Computed values

r2SCAN+rVV10 predicts that a freestanding ZrO₂ membrane with (111) faces and 5 cation layers, derived from the polar oIII polymorph (Pca2_1) (P along c, adsorption of 2 OH⁻ on the P+ surface and 2 H⁺ on the P− surface per 46 Å²) (remark: not checked against measurements; sensitive to the arrangement of H) has a vacuum level difference between the polar faces (positive minus negative) of 0.02 eV and a ΔIP vs. bare film (bulk VBM reference, mean of both surfaces) of -1.69 eV.